ωB97X-D3(BJ) predicts that the encounter complex in the gas-phase protolytic reaction of WO(NH₂)₃F with NH₃ yielding WO(NH₂)₄ and HF (singlet) has a H-F bond distance (bond that forms during the reaction) of 2.28 Å and a Mayer bond order of the new H–F bond made by the reaction of 0.00.

ωB97X-D3(BJ) gives the reactant complex of the gas-phase protolysis RuF5 + HI → RuF4I + HF (quartet) a H-F bond distance (bond that forms during the reaction) of 2.79 Å and a Mayer bond order of the new H–F bond made by the reaction of 0.00.

ωB97X-D3(BJ) gives the reactant complex of the gas-phase protolysis InF3 + CH3CH2OH → In(CH3CH2O)F2 + HF (singlet) a H-F bond distance (bond that forms during the reaction) of 2.72 Å and a Mayer bond order of the new H–F bond made by the reaction of 0.00.

ωB97X-D3(BJ) gives the transition state of the gas-phase protolysis HfF4 + CH3C(O)OH → Hf(CH3C(O)O)F3 + HF (singlet path) a distance between the H and F atoms of the bond being made of 1.03 Å and a Mayer bond index for the forming H-F bond of 0.69.

ωB97X-D3(BJ) gives the gas-phase addition of HF to WO₂Cl₂ to form WO(OH)Cl₂F an internuclear distance R(H-F) of the ruptured bond in the reaction product of 4.23 Å, a Mayer bond order of the broken H-F bond in the product of 0.00, a new W–F bond length in the product of 1.86 Å, a W–F Mayer bond order in the product (new bond) of 1.00, a new H–O bond length in the product of 0.96 Å and a H–O Mayer bond order in the product (new bond) of 0.93.

ωB97X-V gives the exit-channel complex of the protolysis Mo(CH₃O)₂F₄(g) + CH₃OH(g) → Mo(CH₃O)₃F₃(g) + HF(g) (singlet) a H-F bond distance (bond that forms during the reaction) of 0.95 Å and a Mayer bond order of the new H–F bond made by the reaction of 0.89.

ωB97X-D3(BJ) predicts that the gas-phase addition of HF to MoO₂Cl₂ to form MoO(OH)Cl₂F has an internuclear distance R(H-F) of the ruptured bond in the reaction product of 4.16 Å, a Mayer bond order of the broken H-F bond in the product of 0.00, a new Mo–F bond length in the product of 1.85 Å, a Mo–F Mayer bond order in the product (new bond) of 0.90, a new H–O bond length in the product of 0.97 Å and a H–O Mayer bond order in the product (new bond) of 0.93.

ωB97X-D3(BJ) predicts that the gas-phase addition of HF to MoOCl₄ to form Mo(OH)Cl₄F has an internuclear distance R(H-F) of the ruptured bond in the reaction product of 4.23 Å, a Mayer bond order of the broken H-F bond in the product of 0.00, a new Mo–F bond length in the product of 1.83 Å, a Mo–F Mayer bond order in the product (new bond) of 0.98, a new H–O bond length in the product of 0.97 Å and a H–O Mayer bond order in the product (new bond) of 0.92.